DFT results

Task: estimate the harmonic transition-state theory on optB88-vdW//rev-vdW-DF2 result for the reaction Ru(CH3)Cp(CO)2* → Ru(CH3)(CO)2* + (Cp)* on Ru(0001) precovered with 7.5 NH per nm² (supercell area of 1.59 nm²) (remark: the same calculation in rev-vdW-DF2 missed its lab check on clean surfaces' barriers; the layer has a lower arrangement that the search missed; DFT didn't follow the whole path; an earlier saddle may be higher; may be too fast, as any rise to the separated fragments isn't counted).
Answer: log10 of the forward rate constant in s⁻¹ at 200 °C -4.2, log10 of the forward rate constant in s⁻¹ at 300 °C -1.2, log10 of the forward rate constant in s⁻¹ at 400 °C 0.9 and log10(reaction probability per collision from the gas) at 300 °C, site blocking by the layer ignored -2.7

Q: What does harmonic transition-state theory on RPBE//rev-vdW-DF2 give for *CH3OH → *CH3O + *H over Rh(100)?
A: The log10 of the forward rate constant in s⁻¹ at 200 °C is 7.1, the log10 of the forward rate constant in s⁻¹ at 300 °C is 8.0, the log10 of the forward rate constant in s⁻¹ at 400 °C is 8.6, the log10 of the reverse rate coefficient in s⁻¹ per surface site at 300 °C, for unit coverages of the reacting species is 6.4 and the common logarithm of the reaction probability per molecule striking the surface from the gas at 300 °C is -7.5.

Q: What does harmonic transition-state theory on RPBE//rev-vdW-DF2 give for (CH3)3CNH2* → CH3C(CH2)(CH3)NH2* + H* on Ir(111) with 2.5 Me-amd per nm² (1.61 nm² cell, Me-amd: N,N'-dimethylacetamidinate) (remark: may be too fast, as any rise to the separated fragments isn't counted; the reactant is unbound in this method, so this means little)?
A: The log10 of the forward rate constant in s⁻¹ at 200 °C is 3.1, the log10 of the forward rate constant in s⁻¹ at 300 °C is 4.8 and the log10 of the forward rate constant in s⁻¹ at 400 °C is 5.9.